Computed values

1. TlFeO2 in P212121: r2SCAN+U ΔE_f -1.33 eV/atom
2. Li6Mg3CrGe2O12 in Pm: r2SCAN+U ΔE_f -2.41 eV/atom
3. TlAlSe2 in I4/mcm: r2SCAN+rVV10 ΔE_f -0.88 eV/atom
4. Ga6Se5S4 in Pmmn: HSE06+D3 ΔE_f -0.70 eV/atom
5. WReB4 in P-6m2: DFT-r2SCAN ΔE_f -0.40 eV/atom
6. ScCm7Mo6O30 in R-3: r2SCAN+U ΔE_f -2.82 eV/atom
7. IrGeAs in Pmn2_1: r2SCAN+rVV10 ΔE_f -0.41 eV/atom
8. Al2WCl2 in I4/mmm: DFT-r2SCAN ΔE_f -0.50 eV/atom
9. Hg3S2O7 in C2: rev-vdW-DF2 ΔE_f -0.95 eV/atom
10. KBa3VSb4 in P-43n: DFT-r2SCAN ΔE_f -0.89 eV/atom
11. Mg2Nb2O7 in C2/m: DFT-HSE06 ΔE_f -2.79 eV/atom
12. TiTaO4 in I4_1md: r2SCAN+U ΔE_f -3.24 eV/atom
13. Ba4ZnGaN4 in Cmmm: r2SCAN+rVV10 ΔE_f -0.65 eV/atom
14. Ca5Sb2Te2 in Cmce: r2SCAN+rVV10 ΔE_f -1.52 eV/atom
15. Na2MgF4 in Pbam: DFT-r2SCAN ΔE_f -3.34 eV/atom
16. LiCa2Si in Fm-3m: DFT-r2SCAN ΔE_f -0.33 eV/atom
17. Zr3Ag in P6_3/mmc: r2SCAN+rVV10 ΔE_f 0.10 eV/atom
18. Ga2GeTe in P-4m2: r2SCAN+rVV10 ΔE_f -0.21 eV/atom
19. Mg49Ge17Bi6Sb4 in F-43m: DFT-r2SCAN ΔE_f -0.33 eV/atom
20. GdBiFe2O6 in Pmc2_1: DFT-r2SCAN ΔE_f -2.11 eV/atom
21. Li2PdH6 in Fm-3m: r2SCAN+rVV10 ΔE_f -0.23 eV/atom
22. Cu2MgTiO4 in P2/m: r2SCAN+U ΔE_f -2.22 eV/atom
23. NaNi2O4 in Imma: r2SCAN+U ΔE_f -1.07 eV/atom
24. rhombohedral KIO3 in R3m: DFT-r2SCAN ΔE_f -0.99 eV/atom [expt.: KIO3 (P1): formation enthalpy -508 kJ/mol (298 K)]